When ordered PtGe0.25Si0.75 (R3m, no. 160) is calculated with r2SCAN (remark: doubtful: it includes the strain energy of another functional's geometry), the E_form is -0.48 eV/atom. When Zn5CdO6 (P3m1, no. 156) is calculated with PBE0@PBE, the theoretical energy gap is 2.46 eV. We ran WC on GeSc2Se2Te2 (I-4m2) (remark: doubtful: the gap is so narrow that the bands may be inverted) and found that its hole effective mass (harmonic mean over directions) is 0.239 m0. We ran PBE+D3(BJ) on WTiS3Se (P3m1, no. 156) and found that its density of states N(E) averaged over approximately EF ± 0.2 eV is 0.278 states/eV per atom. In experiments on Ge (cubic, Fd-3m), the density is 5.323 g/cm³ (298 K). We ran PBE on R8 Ge and found that its ρ_calc is 5.575 g/cc, its ⟨dNN⟩ is 2.512 angstrom, its unit-cell parameter a is 10.02 angstrom, its unit-cell parameter c is 5.969 angstrom and its min. NN distance for Ge is 2.507 angstrom. When Mg4Ta2Se9 (P-3c1) is calculated with PBEsol, the hole effective mass (harmonic mean over directions) is 0.369 m0. We ran rev-vdW-DF2 on ordered MoSe0.5Te1.5 (Pm, no. 6) (-1% (001) biaxial strain) and found that its density of states N(E) averaged over approximately EF ± 0.4 eV is 0.345 states/eV per atom, its strain energy is 2.168 meV atom⁻¹ and its mean in-plane stress σ∥ (positive = tensile) is -1.427 GPa. We ran PBEsol on Cd6HfCa (P4/mmm, no. 123) (-1.6% uniaxial deformation along [100]) and found that its volume per atom is 21.5 A^3/atom. When Cu6Nb7 (R-3m, no. 166) is calculated with PBEsol, the density of states N(E) averaged over approximately EF ± 0.4 eV is 0.835 states/eV per atom. When MgZnO2 (P3m1) is calculated with PBE, the volume per atom is 12.3 A^3/atom. We ran PBE on InGaAl2P4 (Pm) and found that its ρ_calc is 3.398 g/cc, its ⟨dNN⟩ is 2.399 angstrom, its unit-cell parameter a is 6.516 angstrom, its length of lattice vector b is 3.960 angstrom, its unit-cell parameter c is 6.862 angstrom and its conventional-cell β is 90.09 °. When Zr2TiO6 (P-3m1, no. 164) is calculated with HSE06, the theoretical direct band gap is 3.635 eV. As measured, SiC (P63mc) has a formation enthalpy of -65.2 kJ/mol (6H, 298 K). When 6H-SiC (P63mc) is calculated with RPBE, the E_form is -0.27 eV/atom. When Hf2TiS4Se2 (P-3m1, no. 164) is calculated with r²SCAN+rVV10 (remark: doubtful: it includes the strain energy of another functional's geometry), the E_form is -1.63 eV/atom. When Al3B5N8 (Amm2) (at 4 GPa) is calculated with rev-vdW-DF2, the effective mass of electrons is 0.57 m0. When Mn3OF5 (P-1) (+4.5% biaxial strain in the (001) plane) is calculated with PBEsol (remark: not the ground state), the density of states N(E) averaged over approximately EF ± 0.4 eV is 0.187 states/eV per atom, the near-EF spin polarization is 99.96 %, the largest atomic spin magnetic moment is 4.071 μ_B, the strain energy is 22.21 meV atom⁻¹ and the mean in-plane stress σ∥ (positive = tensile) is 5.861 GPa. When CuPt-ordered GaAs0.5Sb0.5 (+2.4% (11-20) biaxial strain) is calculated with PBEsol, the unit-cell parameter a is 4.230 angstrom, the unit-cell parameter c is 20.93 angstrom, the ρ_calc is 5.263 g/cc, the ⟨dNN⟩ is 2.530 angstrom, the shortest center-to-vertex distance in the Sb coordination polyhedron is 2.611 angstrom and the longest Sb bond length in the first coordination shell is 2.698 angstrom. We ran PBEsol on Ge9SnSi2 (Cm, no. 8) (+4.5% uniaxial deformation along [010]) and found that its theoretical energy gap is 0.00 eV. We ran PBEsol on SiIn (I-4m2) (at 0.5 GPa) and found that its dilatation ΔV/V is -0.725 %. We ran r²SCAN+rVV10 on TiCrO2Br2 (Pmm2) and found that its magnetic moment is 0.67 μB/atom. When pyrophanite (MnTiO3) (R-3) is calculated with PBE+U, the theoretical energy gap is 2.38 eV. We ran PBEsol on Bi2WO6 (Aea2) (+1.6% uniaxial strain along [001]) and found that its hole effective mass (harmonic mean over directions) is 3.499 m0, its strain energy is 1.364 meV atom⁻¹ and its uniaxial stress σ (positive in tension) is 2.166 GPa. When unstrained Mo2ZrO8 (monoclinic, C2/c) is measured, the density is 4.771 g/cm³ (powder, X-ray density, X-ray diffraction). We ran PBE+D3(BJ) on Mo2ZrO8 (P-3m1, no. 164) (-0.75% (0001) biaxial strain) and found that its unit-cell parameter a is 5.879 angstrom, its unit-cell parameter c is 5.955 angstrom, its ρ_calc is 3.829 g/cc, its ⟨dNN⟩ is 1.790 angstrom, its shortest center-to-vertex distance in the Zr coordination polyhedron is 2.079 angstrom and its longest Zr bond length in the first coordination shell is 2.079 angstrom. When Sr2TiHfO6 (P4/mmm) is calculated with PBEsol, the E_form is -3.36 eV/atom. We ran PBEsol on In3GaP4 (P-43m) and found that its E_form is -0.24 eV/atom. We ran GLLB-SC on ordered Ba0.5Sr0.5Mg2Sb2 (P-3m1, no. 164) and found that its effective mass of electrons is 0.39 m0. We ran PET-OMAD-S (machine-learned potential) on Sn7Ge (P-43m) and found that its volume per atom is 33.2 A^3/atom. When YScGaN3 (Cm) (+4.5% biaxial strain in the (001) plane) is calculated with PBEsol, the longest N bond length in the first coordination shell is 2.802 angstrom and the (001) out-of-plane strain is -3.036 %. When In2MoKF6 (Fm-3m, no. 225) is calculated with PBE0@PBE, the magnetic moment is 0.30 μB/atom. We ran PBE on KNbSe3 (R3m) (at 1.5 GPa) (remark: doubtful: the gap is so narrow that the bands may be crossed or inverted) and found that its theoretical energy gap is 0.05 eV. We ran vdW-DF-C09 on PdS2 (Pbca, no. 61) ((001) biaxial strain, ε∥ = -2.4%, ε⊥ = 0) (remark: doubtful: it relaxed to a cell whose proportions differ from the given one's by over 8%) and found that its density of states N(E) averaged over approximately EF ± 0.4 eV is 0.307 states/eV per atom, its strain energy is 18.04 meV atom⁻¹ and its mean in-plane stress σ∥ (positive = tensile) is -7.219 GPa. When tetragonal YC2 is calculated with r2SCAN (remark: without LO-TO splitting), the top zone-centre optical mode is 1677 1/cm.